Simulation summary

RbNaHfBr6 (P-31c, No. 163) was studied in r2SCAN+rVV10, where its field gradient Vzz (Br) equals 15.8 ×10²¹ V/m², its field gradient's asymmetry (Br) equals 0.12, its quadrupole coupling size (Br) equals 118 MHz and its highest NQR line (Br) equals 59.2 MHz.

Within r2SCAN, CaLaPt10Sb2 (R-3) is found to have a calculated band gap with spin-orbit coupling of 0.00 eV.